Computed values

| crystal | space group | system | theory | strain-induced change in total energy [meV per atom] | mean in-plane stress σ∥ (positive = tensile) [GPa] |
|---|---|---|---|---|---|
| Sc3Ta3Cd2 | P-4m2 | (100) plane strained biaxially by -1% | PET-OMat-S (machine-learned potential) | 1.397 | -1.135 |